Computed values

With HSE06 on r2SCAN geometries, we obtain for an O atom (bonded to 2 Ga and 1 Zn; 3.03 Å from the defect) at an O vacancy holding one H (charge -1; as H on metal; the missing O was bonded to 1 In, 1 Ga and 1 Zn; nearest metals In at 1.6 Å, Ga at 1.7 Å, Zn at 2.5 Å, Zn at 2.7 Å and Ga at 3.7 Å) in a-InGaZnO4 (remark: such values missed their lab check; a learned potential made the glass; metals trap two of the electrons, and in HSE06 such forms are almost never as stable as charge +1) a ¹⁷O QCC (C_Q) of 4.91 MHz.